the GeH(GeH3)(SiH3)-GeH3/H2O etch reaction (SiGe cluster model, Ge-Ge bond breaking, aqueous) (in pure water, 3 extra waters treated explicitly, direct reaction without adduct formation, not the most favorable pathway found) was studied in r2SCAN-D4/SMD//B3LYP-D4 (remark: this method missed its lab check; rough, as a constrained structure stands in for a saddle; ωB97M-V's barriers for Ge and SiGe are far above those from measured etch rates), where its effective activation Gibbs energy at 25 °C (maximum rise above the lowest preceding minimum, reactants included) equals 171.8 kJ mol⁻¹.

Within transition-state theory on r2SCAN+rVV10, the reaction N-H* + HfCp(NMe2)3 → N-Hf(C5H5)(NMe2)2* + HNMe2 (HfCp(NMe2)3 = (cyclopentadienyl)tris(dimethylamido)hafnium) at a full inhibitor layer of butylamine (bound by BuNH2 → C4H11N*; 1.7 per nm²) on amorphous Si3N4 with 4.3 NH2 and 4.3 NH per nm² (1.16 nm² cell, gas at 10 Pa) (remark: not checked against measurements; an unconfirmed saddle; its edge-sharing tetrahedra may be unusually reactive; one patch of a glass that a learned potential made; the slab has a lower form; with estimated vibrations) is found to have a base-10 logarithm of the Arrhenius A factor for reaction from the adsorbed precursor state in s⁻¹ at 250 °C of 10.4 and a log10(k/s⁻¹) from the adsorbed state at 250 °C of 0.4.

an isolated Si⁰–Si⁰ atom pair (Φ = V/VC, with VC the bare-nucleus Coulomb repulsion, lowest electronic state found) was studied in scalar-relativistic r2SCAN (remark: not checked against measurements), where its screening function at an interatomic distance of 0.125 Å equals 0.444, its screening function at an interatomic distance of 0.15 Å equals 0.392, its screening function at an interatomic distance of 0.2 Å equals 0.306, its screening function at an interatomic distance of 0.25 Å equals 0.240, its screening function at an interatomic distance of 0.3 Å equals 0.193 and its screening function at an interatomic distance of 0.35 Å equals 0.159.

the gas-phase ion-pair formation e⁻ + C6H6 → Ph⁺ + H⁻ + e⁻ (parent molecule: benzene) was studied in CCSD(T)//ωB97X-D3(BJ) (remark: not checked against measurements), where its thermochemical reaction threshold ΔE(0 K) equals 12.31 eV.

C2H4 adsorbed on Al-terminated RuAl(100) was studied in r2SCAN+rVV10//rev-vdW-DF2 (remark: the same calculation in rev-vdW-DF2 missed its lab check on binding energies), where its harmonic-oscillator adsorption free energy at 10 Pa, 200 °C equals 0.37 eV, its harmonic-oscillator adsorption free energy at 10 Pa, 300 °C equals 0.62 eV and its harmonic-oscillator adsorption free energy at 10 Pa, 400 °C equals 0.86 eV.

The reaction AsH3(g) + H* → AsH2* + H2(g) (exchange with a surface group; the two bonds swap partners) at a surface Ge atom next to Ge on H-covered Si(001)-2×1 (2.36 nm² cell) was studied in RPBE//r2SCAN+rVV10 (remark: not checked against measurements), where its adsorption energy prior to reaction, negative for binding equals 0.17 eV, its energy of the separated products relative to the separated reactants equals -0.29 eV, its energy change from separated reactants to products still adsorbed on the surface equals -0.11 eV and its desorption energy of the gaseous product equals -0.18 eV.

Within r2SCAN+rVV10, co-substituted orthorhombic HfO2 (space group Pbcn, No. 60) with cation-site occupancies of 12.5% Al and 6.25% Ge and 3.12% of the O sublattice unoccupied to balance the charge (stress-free, Hf26Al4Ge2O62 SQS supercell, one configuration) is found to have an effective coordination of O atoms of 2.8 and an average length of bonds to O of 2.025 Å.

the gas-phase ligand exchange NbF5 + AlH3 → NbHF4 + AlH2F was studied in ωB97M-V//ωB97X-D3(BJ) (remark: not checked against measurements), where its reaction enthalpy ΔHr (298 K) equals -29.1 kJ mol⁻¹, its reaction Gibbs energy ΔrG at 100 °C and 1 bar equals -37.9 kJ mol⁻¹, its reaction Gibbs energy ΔrG at 200 °C and 1 bar equals -40.4 kJ mol⁻¹, its reaction Gibbs energy ΔrG at 300 °C and 1 bar equals -42.9 kJ mol⁻¹ and its reaction Gibbs energy ΔrG at 400 °C and 1 bar equals -45.3 kJ mol⁻¹.

Within transition-state theory on optB88-vdW//r2SCAN+rVV10, the reaction Ru(dmpd)2 → Ru(dmpd)* + dmpd* (Ru(dmpd)2 = bis(2,4-dimethylpentadienyl)ruthenium) on amorphous MoO3 with 4.1 × 10¹⁴ OH/cm² (model of Mo native oxide) (1.46 nm² slab cell, gas phase at 10 Pa) (remark: r2SCAN+rVV10 missed its lab check on sticking probabilities; a structure isn't fully relaxed; from a constrained structure, not a true saddle; includes a surface proton's move; its electronic state is in doubt; one patch of a glass that a learned potential made; with estimated vibrations) is found to have a log10(k/s⁻¹) from the adsorbed state at 250 °C of -10.8.

The reaction [C2H3O2]* + WCl5 → Cl* + [C2H3O2]WCl4 at a full inhibitor layer of acetic acid (bound by AcOH + OH* → C2H3O2* + H2O; 3.4 per nm²), less one molecule per cell, on non-crystalline SiO2 with 4.1 surface OH groups per square nanometer (1.45 nm² slab cell, gas phase at 10 Pa) was studied in transition-state theory on HSE06-D3(BJ)//r2SCAN+rVV10 (remark: not checked against measurements; an unconfirmed saddle; one patch of a glass that a learned potential made; the slab has a lower form; with estimated vibrations), where its log10 of the net rate per site in s⁻¹ at 250 °C, ignoring competing reactions equals -6.7, its log10 of the net rate per site in s⁻¹ at 400 °C, ignoring competing reactions equals -5.4 and its log10 of the net rate per site in s⁻¹ at 550 °C, ignoring competing reactions equals -4.5.

the gas-phase reaction SrCp2 + HF → SrCpF + CpH was studied in transition-state theory on PBE0-D3(BJ) (remark: not checked against measurements; the saddle lies below the separated products; the reactants first form a complex; the barrier from the reactants' complex may be much higher; at the collision or kT/h limit), where its common logarithm of the pseudo-unimolecular rate constant in s⁻¹ at 200 °C with the co-reactant at 100 Pa equals 6.9 and its common logarithm of the pseudo-unimolecular rate constant in s⁻¹ at 300 °C with the co-reactant at 100 Pa equals 6.9.

Within DFT-PBEsol, Ca_Si in 4H-silicon carbide (P6_3mc, hexagonal) (4H structure, k site of the Si sublattice, defect charge +1, 3 unpaired spins) (remark: its small supercell probably lowers the symmetry; from a small supercell, whose images affect the defect strongly) is found to have a minimum principal value of the onsite force-constant tensor Φii of the calcium atom of 8.7 eV/Å², an on-site IFC of Ca (intermediate axis) of 12.2 eV/Å² and a largest eigenvalue of the on-site force-constant matrix of Ca of 12.4 eV/Å².

The etch step (*O)(*Si)(*SiH)SiH + HCl(g) → (*O)(*Si)SiHCl + *SiH2 (HCl breaking the Si-Si dimer bond; O inserted in one of its back bonds) on Si(100) 2×1 with both atoms of every dimer bearing one H (1.18 nm² supercell) was studied in rev-vdW-DF2//r2SCAN+rVV10 (remark: not checked against measurements), where its pre-reaction adsorption energy, negative for a bound state equals -0.30 eV and its E(product) − E(separated reactants) equals -1.18 eV.

Within DFT (LDA), polar orthorhombic (Pca21) HfO2 with Ce on 12.5% of the cation sites (zero stress, single Hf28Ce4O64 SQS cell, homogeneous polarization switching with polar and spacer layers interchanged) (remark: not checked against measurements) is found to have an E_reversed − E_initial (dopants fixed in place) of 6.1 meV per formula unit and a c-axis spontaneous polarization, half the polarization change on switching of 50.7 μC/cm2.

A Zn atom (bonded to 4 O; 3.43 Å from the defect) at interstitial H (charge -1; as H on metal; nearest metals In at 1.8 Å, Ga at 2.4 Å, In at 2.6 Å, In at 3.2 Å and Zn at 3.4 Å) in amorphous mixed oxide of indium, gallium and zinc in the atomic proportions 2:1:1 was studied in DFT-r2SCAN (remark: such values missed their lab check; a learned potential made the glass; usually not the lowest form at this charge; includes a lasting rearrangement of the glass), where its nuclear quadrupole coupling constant C_Q of ⁶⁷Zn equals 26.7 MHz and its ηQ equals 0.51.

hydrogen interstitial defect in a-In-Ga-O, In/Ga = 1/5 (site-averaged) was studied in DD-PBE0 (remark: a learned potential made the glass; leaves out levels buried in the valence band, so may be too shallow), where its filled H KS level vs. CBM, -1 charge state equals -3.82 eV.

Within scalar-relativistic r2SCAN, an isolated neutral S–Ag atom pair (lowest-lying state found, classical elastic scattering, repulsive part of the interaction, vs. relative kinetic energy) (remark: not checked against measurements) is found to have a momentum-transfer cross section at 100 eV of 3.74 Å², a momentum-transfer cross section at 300 eV of 2.35 Å², a momentum-transfer cross section at 1000 eV of 1.25 Å² and a momentum-transfer cross section at 3000 eV of 0.605 Å².

Within LAK on r2SCAN geometries, an In atom (neighbours O at 2.05, 2.09, 2.09 and 2.11 Å; nearest metal Zn at 3.14 Å; 2.36 Å from the defect) at an O vacancy (charge +2; the missing O was bonded to 2 In and 2 Zn; nearest metals Zn at 2.1 Å, In at 2.4 Å, In at 2.5 Å, Zn at 2.5 Å and In at 3.2 Å) in amorphous mixed oxide of indium, gallium and zinc in the atomic proportions 3:1:2 (remark: such values missed their lab check, which had only other elements; a learned potential made the glass; the sign means little, as η is near 1) is found to have a ¹¹⁵In quadrupolar coupling constant C_Q of 163 MHz and a ηQ of 0.90.

Within DD-PBE0 on HSE06 geometries, Ru on Hf's site in monoclinic HfO2 (P21/c) (charge -3, spin 1/2, about C1 symmetry, nucleus: Ru with 4 O at 2.02 to 2.13 Å and 1 Hf at 2.67 Å, part of the defect and with the most spin) (remark: this charge is never the stable one) is found to have a net spin within the atom's Voronoi cell of 0.936 electrons.

The reaction Al-N + NH3 → Al-NH2 + H-N of one molecule with one Al-N bond in AlN in non-crystalline form (at one 1.86 Å bond chosen for a low-lying TS, where the attacked Al has 4 N neighbors and the leaving N has 4 Al, at 86°, 107° and 162° to the bond) was studied in PBE0-D3(BJ) on r2SCAN+rVV10 geometries (remark: the same calculation in r2SCAN+rVV10 missed its lab check on reaction energies; a learned potential made the glass; other bonds change too; the search is unsure in glasses with a metal; the attacked bond doesn't fully break), where its energy of reaction from the separated gas molecule and glass, negative when energetically favored equals -0.50 eV.

Within scalar-relativistic MP2, an isolated pair of neutral Ru and La atoms (lowest electronic state found, relative to the separate atoms) (remark: not checked against measurements; less sure, as one determinant describes the pair poorly; far from CCSD(T), as second order isn't enough) is found to have an energy relative to the separated atoms at R = 1.8 Å of -4.591 eV and an energy relative to the separated atoms at R = 2 Å of -7.386 eV.

Within DFT-r2SCAN, wurtzite Al0.83Sc0.17N doped with 16.7% Ga on the cation sites (stress-free, Al32Sc8Ga8N48 SQS supercell, one configuration) (remark: the same calculation in r2SCAN+rVV10 missed its lab check) is found to have a high-frequency relative permittivity ε∞ perpendicular to c of 4.77 and a high-frequency dielectric constant parallel to the c axis of 4.96.

Within ωB97M-V//ωB97X-D3(BJ), gaseous SnClI (name: chloroiodotin) is found to have an I 5p component of the MO emptied upon vertical ionization of 54 %, a Sn 5s component of the MO emptied upon vertical ionization of 17 %, a Sn 5p component of the MO emptied upon vertical ionization of 15 %, a Cl 3p component of the MO emptied upon vertical ionization of 12 % and an rms radius of the hole orbital for vertical ionization of 2.3 Å.

the reaction Ru(Me-amd)* + O* → Ru(CH3NC(CH2)NCH3)* + OH* on Ru(10-11) (Me-amd: N,N'-dimethylacetamidinate) was studied in RPBE//rev-vdW-DF2 (remark: the barrier may be too low, as DFT didn't follow the whole path), where its activation barrier from reactants adsorbed at infinite separation equals 0.81 eV.